Simulation summary

TlNb3S6 [P-62m, no. 189] by r2SCAN -> polarization contrast in reflectance at 555 nm 13 points